formula; system; theory; remark; IR band intensity per simulation cell (sum over both field directions parallel to the surface) [km/mol]
amorphous SiO2 with 4.1 OH per nm²; band of the O-H stretch of weakly hydrogen-bonded OH bonded to Hf and Si (one mode per cell) at the reacting site before the step O-H* + (O)2HfCl2* → (O)3HfCl* + HCl (earlier: HfCl4 binds at O-H and loses Cl as HCl, then the grafted group loses Cl as HCl to another O-H), 1.5 nm² cell; DFT (PBEsol); "not checked against measurements; one small patch, and a learned potential made the glass; rough, from few k-points"; 69